Computed values

a free-standing (110) film of 8 cation layers cut from polar orthorhombic (Pca21) ZrO2, polar axis c, with 2 × (O replaced by 2 F) on each face per 37 Å² cell by one-shot HSE06 on r2SCAN+rVV10 orbitals and geometries (remark: this method missed its lab check; the k-mesh can miss a band edge) => bulk-referenced ionization potential (average of the two surfaces) 10.24 eV
Pca2_1 HfO₂ (001) slab in vacuum (3 cation layers), polar c axis, 1 O²⁻ moved from the negative face to the positive face per 1×2 surface supercell of 52 Å² by r2SCAN+rVV10 (remark: not checked against measurements; it may have no barrier to the lower form; only metastable; the k-mesh can miss a band edge) => ionization energy I at the face with positive polarization charge 7.99 eV, IE of the P⁻ face 7.22 eV, electron affinity (positive polarization face) 4.33 eV, depth of the conduction band minimum below the vacuum level of the negative polar face 3.56 eV, calculated E_gap (counting any surface states) 3.66 eV
Pca2_1 Hf₀.₅Zr₀.₅O₂ (111) slab in vacuum (5 cation layers), P ∥ c, alt. Hf/Zr planes, F⁻ ads. on (+) face, H⁺ ads. on (−) face, 1 each per 45 Å² by r2SCAN+rVV10 (remark: the same calculation in HSE06 missed its lab check; sensitive to the arrangement of H; the k-mesh can miss a band edge) => depth of the bulk valence band maximum below the vacuum level of the positive polar face 7.62 eV, bulk-referenced ionization potential of the negatively polarized surface 6.43 eV
a free-standing (101) film of 7 cation layers cut from rutile (P42/mnm) TiO2, bare by one-shot HSE06 on r2SCAN+rVV10 orbitals and geometries (remark: not checked against measurements; the k-mesh can miss a band edge) => VBM depth below the mean vacuum level of the two faces 7.62 eV